At the ωB97X-D3(BJ) level, the transition state of the gas-phase reaction Si(CH3)2(N(CH3)2)2 + B(OH)(OSiH3)2 → Si(CH3)2(N(CH3)2)(OB(OSiH3)2) + HN(CH3)2 (singlet path; second reactant: a molecular model of boron's hydroxyl; surface modeled: silica) shows a length of the forming H–N bond of 1.03 angstrom and a Mayer bond order of the forming H-N bond of 0.87.
According to ωB97X-D3(BJ), the gas-phase reaction Si(CH3)3(NHSi(CH3)3) + cyclo[NHSiH2NHSiH2] → Si(CH3)3(cyclo[NSiH2NHSiH2]) + Si(CH3)3(NH2) (second reactant: a molecular model of a silazane ring of two Si; surface modeled: silicon nitride) (remark: a structure keeps a stray imaginary mode) has a length of the reacting H–N bond in the second reactant of 1.00 angstrom and a Mayer's bond order for the reacting hydrogen-nitrogen bond in the second-listed reactant of 0.96.